| Formula | System | Theory | Remark | Ns↑ − Ns↓ in the atom's PAW sphere [electrons] | p contribution to the atom's net spin in its projector augmented-wave (PAW) sphere [electrons] | d spin density integrated over the atom's PAW sphere [electrons] |
|---|---|---|---|---|---|---|
| amorphous indium gallium zinc oxide with an atomic ratio of In:Ga:Zn = 4:2:3 | In atom (neighbours O at 2.09, 2.12, 2.21, 2.23 and 2.26 Å; H at 2.04 Å; nearest metal Ga at 3.01 Å; 2.04 Å from the defect) at interstitial H (charge 0; as H on metal; nearest metals Zn at 1.8 Å, In at 2.0 Å, Zn at 3.1 Å, In at 3.1 Å and Zn at 3.1 Å) | DFT-r2SCAN | a learned potential made the glass; the structure isn't a minimum in HSE06; this form is never the stable one in HSE06 | -0.001 | 0.014 | 0.016 |